First-principles data

## Pb6OTe5 [C2/m]
SevenNet-0 (machine-learned potential) results
ΔH_f: -0.46 eV/atom

## Si4C [Imma]
PET-MAD-S 1.6 (machine-learned potential) results
ΔH_f: 0.49 eV/atom

## HfWO5 [I4mm]
LDA results
remark: doubtful: it includes the strain energy of another functional's geometry
ΔH_f: -2.89 eV/atom

## rhombohedral HfNb₄C₅ [R3̄m]
PBE results
ΔH_f: -0.71 eV/atom

## rhombohedral AgSbTeSe [R3m]
r2SCAN results
ΔH_f: -0.15 eV/atom

## hexagonal ReSSe [P6₃mc]
PBE+D3(BJ) results
ΔH_f: -0.25 eV/atom

## SnTaS2Se2 [P3m1]
PBE+D3(BJ) results
ΔH_f: -0.55 eV/atom

## cubic SrRuO₃
PBEsol results
ΔH_f: -1.88 eV/atom